MACE-MPA-0 (machine-learned potential) gives B-type La2O3 a total energy with respect to the Ia-3 structure of 32.07 meV/atom.